formula, symmetry, theory, remark, result
rhombohedral ZrRu₄Ga₃, #166, DFT-r2SCAN, -, mean Bader basin volume (Zr) 11.6 Å³; mean Bader basin volume (Ru) 17.1 Å³; mean Bader basin volume (Ga) 11.8 Å³
tetragonal Ca₂TaPt₃Si₄, #115, DFT-r2SCAN, -, plasma frequency 3.50 eV; rms Fermi velocity 4.53 ×10⁵ m/s; resistivity times mean free path 21.0 ×10⁻¹⁶ Ω m²; lowest plasma frequency 1.30 eV; highest plasma frequency 4.19 eV; resistivity times mean free path along best axis 15.1 ×10⁻¹⁶ Ω m²
monoclinic Pd₃Pt₄Zn, #12, DFT-r2SCAN, -, states at Fermi level with spin-orbit coupling 1.15 per eV per atom
C4H7N3O, P21/c, r2SCAN+rVV10 shifted to the HSE06 gap, -, refractive index at long wavelengths 1.64; electronic permittivity 2.70; refractive index at 589 nm 1.66; birefringence at long wavelengths 0.158; birefringence at 589 nm 0.168; Abbe number 51
trigonal HfMnSb₂, #164, DFT-r2SCAN, "metallic, and in good metals electrons carry most of the heat", bulk over shear modulus 1.60; longitudinal sound speed 3.83 km/s; transverse sound speed 2.24 km/s; mean sound speed 2.48 km/s; Debye temperature 258 K; minimum lattice thermal conductivity 0.56 W/(m K)
orthorhombic Au₄InGeSb₂, #69, DFT-r2SCAN, -, "electrons per atom (filled shells, Ge 4s) 1.8; band centre from the Fermi level (filled shells, Ge 4s) -8.00 eV; electrons per atom (filled shells, Ge 4p) 2.6; band centre from the Fermi level (filled shells, Ge 4p) -3.37 eV; electrons per atom (filled shells, Sb 5s) 1.8; band centre from the Fermi level (filled shells, Sb 5s) -9.32 eV"
triclinic magnesium indium sulfide, #2, r2SCAN+rVV10 shifted to the HSE06 gap, -, refractive index at long wavelengths 2.31; electronic permittivity 5.34; refractive index at 589 nm 2.44; birefringence at long wavelengths 0.053; birefringence at 589 nm 0.074; Abbe number 13
orthorhombic VFeIrPt, #47, DFT-r2SCAN, -, elastic constant (C11) 384 GPa; elastic constant (C12) 173 GPa; elastic constant (C13) 168 GPa; elastic constant (C22) 354 GPa; elastic constant (C23) 185 GPa; elastic constant (C33) 349 GPa